First-principles data

The reaction H2O(g) → OH* + H* (dissociative adsorption) at two atoms of one trimer (bare As and bare As) on clean InAs(111)B(2×2) slab (slab model with a 1.92 nm² lateral cell) was studied in transition-state theory on RPBE//r²SCAN+rVV10 (remark: r2SCAN+rVV10 missed its lab check on barriers), where its log10 of the gas-surface reaction rate in s⁻¹ per free site at a reactant gas pressure of 1 Torr and 400 °C equals -8.5, its log10 of the gas-surface reaction rate in s⁻¹ per free site at a reactant gas pressure of 1 Torr and 550 °C equals -6.5 and its log10 of the gas-surface reaction rate in s⁻¹ per free site at a reactant gas pressure of 1 Torr and 700 °C equals -5.0.
Within transition-state theory on RPBE//r²SCAN+rVV10, the etch step (*N)3SiF + H(g) → (*N)2SiHF + *N• (H• breaking the Si-N back bond, from the Si side) on amorphous Si3N4 with 4.3 F and 4.3 NH per nm² (at a site with one Si that starts bonded to F at 1.58, N at 1.73, N at 1.77 and N at 1.80 Å, whose 1.80 Å bond breaks, 1.16 nm² cell) (remark: r2SCAN+rVV10 missed its lab check on barriers; a lower path may exist; its edge-sharing tetrahedra may be unusually reactive; one patch of a glass that a learned potential made; one site of one small amorphous model; semilocal DFT tends to lower or remove radicals' barriers; the surface is metastable, as it has a lower form) is found to have a log₁₀[r(1 Torr, 25 °C)/s⁻¹] for reaction from the gas phase (r per free site) of -2.8, a log₁₀[r(1 Torr, 250 °C)/s⁻¹] for reaction from the gas phase (r per free site) of 0.5 and a log₁₀[r(1 Torr, 600 °C)/s⁻¹] for reaction from the gas phase (r per free site) of 2.2.
Within HSE06, Au on Si's site near the interface of pseudomorphic Si0.75Ge0.25 on Si(001) (2.1 Å into the Si$_{0.75}$Ge$_{0.25}$ from interface 1, site bonded to 4 Si) (remark: one site in one model; this method missed its lab check) is found to have an isotropic 197Au hyperfine parameter at the most spin-polarized atom in charge state 0 of -34.9 MHz.
the gas-phase ligand exchange MoH2(EtCp)2 + Al(CH3)3 → MoH(EtCp)2(CH3) + AlH(CH3)2 was studied in ωB97X-D3(BJ), where its reaction entropy ΔS$_{r}$ (298 K, 1 bar) equals -10.6 J/(mol K) and its reaction zero-point energy change ΔE$_{ZPE}$ equals 2.4 kJ mol⁻¹.
The reaction Si-O + HBr → Si-Br + H-O of one molecule with one Si-O bond in a-SiO_x with x = 1.75 (simulation cell: Si$_{40}$O$_{70}$) (with the unreacted molecule near a typical 1.63 Å bond between the Si to be attacked (4 O neighbors) and the leaving O (2 Si neighbors, bond angle 137°)) was studied in r²SCAN+rVV10 (remark: the glass is a bond-switching model), where its Si···O separation of the attacked centre and the leaving atom equals 1.63 Å, its distance of the molecule's bromine atom from the attacked silicon atom equals 4.05 Å, its internuclear distance r from the transferred H to the Br of the attacking molecule equals 1.43 Å and its distance of the transferred hydrogen atom from the leaving oxygen atom equals 2.99 Å.
Within r²SCAN-D4//ωB97X-D3(BJ), the gas-phase dissociative ionization e⁻ + LaCl2(NEt2) → LaCl2 + NEt2⁺ (rearranged) + 2 e⁻ (remark: not checked against measurements) is found to have a thermochemical threshold at 0 K of 8.74 eV.
Within HSE06 on r²SCAN+rVV10 geometries, Li-Ta co-doped wurtzite AlN with 12.5% Li and 12.5% Ta on the cation sites (fully relaxed Al$_{36}$Li$_{6}$Ta$_{6}$N$_{48}$ supercell, one special quasi-random structure) (remark: this method missed its lab check) is found to have a computed VBM–CBM gap (counting any defect levels) of 0.94 eV.
Interstitial Cr (Cr$_\text{i}$) in orthorhombic Si$_{2}$N$_{2}$O in #36 (most stable configuration on the diffusion path) was studied in PBEsol (remark: a rival form or path lies close; not checked against measurements), where its V$_{rel}$ (q = +2, E$_{F}$ = VBM) equals -10.2 Å³ and its relaxation volume ΔV$_{rel}$ of the +2 charge state, Fermi energy at the conduction band edge equals 10.6 Å³.
An Y dopant on a Nb site (YNb) in tetragonal Nb$_{4}$N$_{3}$ in #139 (most stable of the symmetry-inequivalent sites) was studied in PBEsol on r²SCAN geometries (remark: not checked against measurements), where its Y impurity formation energy, referenced to bulk Y and bulk Nb equals -0.31 eV.
4H-SiC(000-1), with one H on each top C atom, after replacing 9.2 H per nm² by Cl (0.98 nm² cell) was studied in r²SCAN+rVV10 (remark: a rebuilt layer, which a real surface needn't reach; on the hexagonally stacked one of this polytype's two terraces), where its q_Si from Bader analysis before modification, averaged over surface Si that will bond to 1 added Cl equals 2.91 e, its mean net atomic charge (Bader) after modification, surface Si with 1 added Cl neighbours equals 2.91 e, its pre-modification average Si–C back-bond distance (bonds that remain unbroken) at surface Si sites that bind 1 added Cl equals 1.873 Å and its mean bond distance from surface Si carrying 1 added Cl to its back-bonded C neighbors, intact bonds, after modification equals 1.883 Å.
a capacitor at V = 0 (film: wurtzite AlN (0001), both electrodes: NiSi$_{2}$ (001) with Ni termination) (8 cation planes thick, fluorite-type NiSi2 strained to fit the film, abrupt single-domain model, polarized from bottom to top, with one N vacancy in the outermost layer at the top interface, one per 75 Å², neutral cell, planes counted from the interface that the polarization points away from) was studied in r²SCAN+rVV10 (remark: not checked against measurements; an electrode reconstructed), where its mean cation Bader charge q$_{Bader}$ in cation plane 1 equals 2.39 e, its mean cation Bader charge q$_{Bader}$ in cation plane 2 equals 2.40 e, its mean cation Bader charge q$_{Bader}$ in cation plane 3 equals 2.40 e, its mean cation Bader charge q$_{Bader}$ in cation plane 4 equals 2.40 e, its mean cation Bader charge q$_{Bader}$ in cation plane 5 equals 2.40 e and its mean cation Bader charge q$_{Bader}$ in cation plane 6 equals 2.40 e.
Within finite-field PBEsol, those unreacted O-H bonds that were held in place (15 per cell) around the step O-SiMe3* + Al2Me6 → O-Al2Me5* + SiMe4 (earlier: SiMe3(NMe2) binds at O-H and loses NMe2 as HNMe2) on (0001)-oriented α-Al$_{2}$O$_{3}$ with a hydroxylated surface (15.3 bridging OH sites/nm²) (computational cell 1.4 nm² in area) (remark: not checked against measurements; the product may have lower forms; each bond is taken as a local mode) is found to have a total IR int. of their str. modes (after step, out-of-plane E-field) of 131 km/mol.
The etch step (*Si)(*SiH)2SiI + I(g) → (*SiH)2SiI2 + *Si• (I• breaking the Si-Si back bond) on Si(110) with one H on each top Si atom (periodic surface cell, 1.25 nm² in area) was studied in HSE06-D3(BJ)//r²SCAN+rVV10 with a CCSD(T) cluster correction (remark: this method missed its lab check on barriers; semilocal DFT tends to lower or remove radicals' barriers; without the halogen atom's spin-orbit coupling), where its apparent activation barrier relative to the separated reactants equals 0.46 eV.
A C atom (in C2F3O2; bonded to 2 O and C) of the adsorbed product of the step OH* + CF3COOH → O2CCF3* + H2O on hydroxylated β-Ga$_{2}$O$_{3}$(010) surface with 5.8 terminal and 5.8 bridging OH groups per nm² (at a coverage of 0.73/nm²) was studied in r²SCAN+rVV10 (remark: the product may have lower forms), where its C-O bond length (min) equals 1.24 Å, its maximum bond distance r$_{max}$(C–O) equals 1.27 Å, its C–C bond length equals 1.54 Å and its height along the surface normal, measured from the adsorbate-free slab's topmost heavy atom equals 0.5 Å.
An N atom (bonded to 2 C and Ta, and to Hf of the surface; N-C 1.48 to 1.49 Å, N-Ta 2.26 Å, N-surface Hf 2.28 Å) of intact adsorbed Ta(NMe2)5 on fluorinated ($\bar{1}$11) facet of m-HfO$_{2}$ (θ_F = 18.3 nm⁻²) (at a coverage of 0.76/nm²) was studied in PBEsol ΔSCF on r²SCAN+rVV10 geometries (remark: not checked against measurements; the surface is metastable, as it has a lower form; a bond of the surface opens), where its N 1s BE shift, ref. N bonded to 2 C and Ta in gaseous Ta(NMe2)5, averaged over 5 such atoms equals 2.51 eV.
Diffusion of interstitial S in cubic Sc$_{2}$O$_{3}$ (path: the lowest for long-range travel, charge +2) was studied in HSE06 (remark: not checked against measurements), where its activation barrier for hopping equals 1.37 eV.